Computed values

crystal; space group; method; result
VMo2Si3C6; P3m1; DFT-r2SCAN; electronic DOS in a window of about ±0.4 eV centered on the Fermi energy 0.424 states/eV per atom
Sc2Mn2CoAl; C2/m, monoclinic; PBEsol+DMFT; "maximum long-time d-shell magnetic moment in the paramagnetic phase 1.104 Bohr magnetons; highest instantaneous on-site magnetic moment of the d electrons 2.292 Bohr magnetons; ratio of the quasiparticle effective mass to the band mass 2.017"